With r2SCAN+rVV10, we obtain for TiC(100) [Fm-3m] on AlInP2(100) [P-4m2] [zincblende (110)] (remark: this method failed a lab check: work of separation) an ideal work of separation (W_sep) of 1.27 J/m².
With r2SCAN+rVV10, we obtain for HoMg(100) [Pm-3m] on W(110) [Im-3m], fit 2 an ideal work of separation (W_sep) of 3.28 J/m², a shortest distance across the interface of 2.87 Å and a contact potential difference Φ(HoMg) − Φ(W) of -1.94 eV.
Calculations on Fm-3m Al(100) on I-42d CdGeAs2(110) with r2SCAN+rVV10 (remark: this method failed a lab check: work of separation) yield an ideal work of separation (W_sep) of 1.09 J/m².
With r2SCAN+rVV10, we obtain for Sb2Se3(100) [Pnma] on CuInS2(110) [I-42d] an ideal work of separation (W_sep) of 0.385 J/m², a shortest distance across the interface of 2.52 Å and an interface dipole Δ of -0.733 eV.
Calculations on Cmce Ga(001) on Pmc21 AlGaN2(100) [wurtzite (11-20)] with r2SCAN+rVV10 (remark: this method failed a lab check: work of separation) yield an ideal work of separation (W_sep) of 1.53 J/m².
With r2SCAN+rVV10, we obtain for GeSb2Te4(0001) [R-3m] on BiVO4(010) [C2/c] an ideal work of separation (W_sep) of 0.322 J/m², a shortest distance across the interface of 3.12 Å and an interface dipole Δ of -0.521 eV.
With r2SCAN+rVV10, we obtain for YSi(001) [Cmcm] on Ca3VN3(001) [Cmcm] (remark: this method failed a lab check: work of separation) an ideal work of separation (W_sep) of 1.42 J/m².
With r2SCAN+rVV10, we obtain for MoS2(0001) [P6_3/mmc] on SnO(001) [P4/nmm] an ideal work of separation (W_sep) of 0.279 J/m², a shortest distance across the interface of 3.81 Å and an interface dipole Δ of 0.327 eV.
Calculations on GaN(11-20) [P6_3mc] on Ta3N5(110) [Cmcm] with r2SCAN+rVV10 yield an ideal work of separation (W_sep) of 1.67 J/m², a shortest distance across the interface of 1.93 Å and an interface dipole Δ of 0.542 eV.
Calculations on VNi3(001) [I4/mmm] on RuSi(100) [P2_13] with r2SCAN+rVV10 (remark: this method failed a lab check: work of separation) yield an ideal work of separation (W_sep) of 4.78 J/m².
With r2SCAN+rVV10, we obtain for Cmcm CaAg(001) on Pm-3m BaNbO3(100) an ideal work of separation (W_sep) of 1.68 J/m², a shortest distance across the interface of 2.38 Å and a contact potential difference Φ(CaAg) − Φ(BaNbO3) of 0.657 eV.
With r2SCAN+rVV10, we obtain for Pm-3m ScAl3(100) on Fm-3m Cu(100), fit 3 an ideal work of separation (W_sep) of 3.16 J/m², a shortest distance across the interface of 2.33 Å and a contact potential difference Φ(ScAl3) − Φ(Cu) of -0.142 eV.
Calculations on MnBi(10-10) [P6_3/mmc] on Cu(110) [Fm-3m] with r2SCAN+rVV10 yield an ideal work of separation (W_sep) of 1.95 J/m², a shortest distance across the interface of 2.67 Å and a contact potential difference Φ(MnBi) − Φ(Cu) of -0.122 eV.
Calculations on CaZnF4(001) [I4_1/a] on Sr3BiN(100) [Pm-3m] with r2SCAN+rVV10 yield an ideal work of separation (W_sep) of 1.32 J/m², a shortest distance across the interface of 1.85 Å and an interface dipole Δ of 0.817 eV.
With r2SCAN+rVV10, we obtain for NbB(010) [Cmcm] on Ag3Sn(001) [Pmmn], fit 3 an ideal work of separation (W_sep) of 3.02 J/m², a shortest distance across the interface of 2.86 Å and a contact potential difference Φ(NbB) − Φ(Ag3Sn) of -0.0209 eV.
Calculations on Co2Si(100) [Pnma] on AlB2(0001) [P6/mmm] with r2SCAN+rVV10 yield an ideal work of separation (W_sep) of 4.75 J/m², a shortest distance across the interface of 2.24 Å and a contact potential difference Φ(Co2Si) − Φ(AlB2) of 0.184 eV.
With r2SCAN+rVV10, we obtain for Nb(110) [Im-3m] on Mg3BN3(10-10) [P6_3/mmc] (remark: this method failed a lab check: work of separation) an ideal work of separation (W_sep) of 1.92 J/m².
Calculations on F-43m BeTe(110) on P63/mmc K3P(10-10) with r2SCAN+rVV10 yield an ideal work of separation (W_sep) of 0.233 J/m², a shortest distance across the interface of 3.54 Å and an interface dipole Δ of 1.43 eV.
Calculations on P-3m1 Sb2Te(0001) on Fm-3m TiN(100) with r2SCAN+rVV10 yield an ideal work of separation (W_sep) of 0.650 J/m², a shortest distance across the interface of 3.03 Å and a contact potential difference Φ(Sb2Te) − Φ(TiN) of 1.54 eV.
With r2SCAN+rVV10, we obtain for R-3m Ca2Pt3O8(0001) on P63/mmc WS2(0001) an ideal work of separation (W_sep) of 0.500 J/m², a shortest distance across the interface of 2.99 Å and an interface dipole Δ of -1.09 eV.
Calculations on Zr2Si(001) [I4/mcm] on WC(10-10) [P-6m2] with r2SCAN+rVV10 yield an ideal work of separation (W_sep) of 4.86 J/m², a shortest distance across the interface of 2.27 Å and a contact potential difference Φ(Zr2Si) − Φ(WC) of -1.26 eV.
Calculations on Au(110) [Fm-3m] on RbSmS2(10-14) [R-3m] with r2SCAN+rVV10 (remark: this method failed a lab check: work of separation) yield an ideal work of separation (W_sep) of 1.26 J/m².
With r2SCAN+rVV10, we obtain for Na2O(110) [Fm-3m] on CuGaS2(110) [I-42d] an ideal work of separation (W_sep) of 1.51 J/m², a shortest distance across the interface of 1.88 Å and an interface dipole Δ of -3.22 eV.
With r2SCAN+rVV10, we obtain for Pm-3m SmRh(100) on I4/mcm Mo2B(001) an ideal work of separation (W_sep) of 4.69 J/m², a shortest distance across the interface of 2.32 Å and a contact potential difference Φ(SmRh) − Φ(Mo2B) of -0.896 eV.